Sc2MoCr (P4mm), neutral Mo vacancy, 32-atom cell, from the pure elements by r²SCAN -> formation energy 2.77 eV
TaPd3 (Pmmn), (001) face, 9.7 Å thin film by MS-PBEl (remark: doubtful: it includes the strain energy of another functional's geometry) -> surface energy 1.79 J/m2
Ag2CdGeSeTe3 (Cm) by HSEsol -> theoretical energy gap 0.47 eV
In7GaSe8 (Cm), sheet, 1 layer by r2SCAN+D3(BJ)-ATM -> E_f -0.61 eV/atom
Ge4Si3 (I-4m2), neutral germanium antisite on the silicon site (site 2 of 3), Si-rich case, periodic cell with 70 atoms by r²SCAN -> formation energy -0.03 eV
Sr2UAg2S5 (C2/m) by PBEsol -> E_f -1.31 eV/atom
Ga4AlP5 (R3m) by AM05 -> hole conductivity effective mass (directional harmonic mean) 0.228 m_e
Nb3Mo5 (Im-3m) by PBEsol -> density of states within about 0.4 eV of the Fermi energy 0.551 states/eV per atom